First-principles data

TaGaSb (001) [P4/nmm] was studied in DFT (r2SCAN), where its work function Φ equals 4.72 eV.
Within DFT (r2SCAN), Mg2Ti18Al4C15 (001) [C2/m] is found to have a work function Φ of 4.23 eV.
Within r²SCAN+rVV10, Y4C7 (10-2) [P21/c] is found to have a work function Φ of 3.42 eV.
Within DFT (r2SCAN), CrW2N3 (001) [Cmcm] is found to have a work function Φ of 6.13 eV.
Within DFT (LDA), TaW2Co2NiB3 (001) [P21/c] (spin-unpolarized) is found to have a work function Φ of 4.54 eV.
Within r²SCAN+D4, GaTiTeSeSCl (0001) [P-3m1] is found to have a work function Φ of 4.80 eV.
The (112) surface of Si2O3S2 [C2/c] was studied in DFT (r2SCAN), where its work function Φ equals 6.98 eV.
Li6Bi7Te14 (0001) [R-3] was studied in r²SCAN+rVV10, where its work function Φ equals 4.50 eV.
Pd2RhTe3 (001) [Pnma] was studied in DFT (r2SCAN), where its work function Φ equals 4.82 eV.
Within DFT (r2SCAN), Zr2Ga (21-30) [P63/mmc] is found to have a work function Φ of 3.77 eV.
Within DFT (r2SCAN), TiW4C5 (0001) [R-3m] is found to have a work function Φ of 3.15 eV.
The (10-12) surface of TiMo3C4 [P-3m1] was studied in DFT (r2SCAN), where its work function Φ equals 5.01 eV.
Within DFT (r2SCAN), Nd2Ni2Al (001) [Immm] (spin-unpolarized) is found to have a work function Φ of 2.24 eV.
Within DFT (r2SCAN), the (211) surface of Ba3Bi4O12 [Im-3m] is found to have a work function Φ of 4.64 eV.
Within r²SCAN+D4, the (0001) surface of Bi4GeTe4 [P-3m1] is found to have a work function Φ of 3.96 eV.
The (211) surface of C15 ScAl2 [Fd-3m] was studied in DFT (r2SCAN), where its work function Φ equals 3.89 eV.
Within DFT (r2SCAN), CaCu5-type ThCo5 (11-20) is found to have a work function Φ of 3.83 eV.
BaSrScGaSnO3 (102) [P4/nmm] was studied in DFT (r2SCAN), where its work function Φ equals 2.21 eV.
Within DFT (PBEsol), Ni2PtGa3 (041) [Cmmm] (spin-unpolarized) is found to have a work function Φ of 4.70 eV.
Within DFT (r2SCAN), La2BC (101) [P21/m] is found to have a work function Φ of 2.74 eV.
The (10-10) surface of AgAl3 [P63/mmc] was studied in r²SCAN+rVV10, where its work function Φ equals 4.16 eV.
SrThSbS (001) [P4/nmm] was studied in r²SCAN+rVV10, where its work function Φ equals 1.58 eV.
Nb3V (331) [Fm-3m] was studied in r²SCAN+rVV10, where its work function Φ equals 4.15 eV.
Within DFT (r2SCAN), the (21-30) surface of AgSe [P63mc] is found to have a work function Φ of 5.48 eV.
Cr5B6 (111) [Cmmm] was studied in DFT (r2SCAN), where its work function Φ equals 5.04 eV.
The (100) surface of ScZr3C3Br2 [P2/c] was studied in DFT (r2SCAN), where its work function Φ equals 4.48 eV.
The (103) surface of ScTi5N3 [Imma] was studied in DFT (r2SCAN), where its work function Φ equals 3.13 eV.
Within DFT (r2SCAN), Ti4Os5Ge (130) [P4/m] is found to have a work function Φ of 4.76 eV.
CoSn (20-21) [P6/mmm] was studied in DFT (r2SCAN), where its work function Φ equals 4.41 eV.
Y5Cu4Bi3 (01-12) [P-3m1] was studied in DFT (r2SCAN), where its work function Φ equals 3.86 eV.
PdCr2O6 (110) [P42/mnm] was studied in DFT (r2SCAN), where its work function Φ equals 6.47 eV.
The (0001) surface of Au2Ti5N4 [R-3m] was studied in DFT (r2SCAN), where its work function Φ equals 4.26 eV.